r2SCAN+rVV10 predicts that the reaction O-[C3H9Si]* + SiH(NMe2)3 → O-SiH(NMe2)2* + [C3H9Si]NMe2 (SiH(NMe2)3 = tris(dimethylamino)silane) at a full inhibitor layer of (dimethylamino)trimethylsilane (bound by SiMe3(NMe2) + H* → SiC3H9* + C2H7N; 2.8 per nm²), less one molecule per cell, on amorphous SiO₂ surface with an OH density of 4.1 nm⁻² (1.45 nm² supercell) (remark: one patch of a glass that a learned potential made; the slab has a lower form) has a TS Si···N distance, shorter reacting contact of 1.91 Å, a TS Si···N distance, longer reacting contact of 1.93 Å, a TS Si···O distance, shorter reacting contact of 2.26 Å and a TS Si···O distance, longer reacting contact of 2.27 Å.